DFT results

According to r2SCAN+U, iron sesquioxide (Fe₂O₃) in #187 has a net magnetization of 0.00 μB per atom. In experiments on Fe2O3 (γ), the saturation moment per atom is 0.46 μB (0 K).